According to rev-vdW-DF2, O in place of one Ir atom 2.2 Å below the Ir(111) surface (O relaxes off the site) has a Δz of O from the topmost clean-surface atoms (positive outward) of -0.92 angstrom, an off-center displacement of O of 1.27 angstrom, a nearest-neighbor O–Ir distance of 1.98 angstrom, a Bader charge on O of -0.76 e and a maximum host-atom displacement of 0.17 angstrom.